DFT results

Task: estimate the r²SCAN result for Nb6GaC4 (Cmcm) (species: O2).
Answer: exothermicity of the O2 uptake reaction 7.97 eV per molecule and O2 mass uptake (step 1) 1.4 %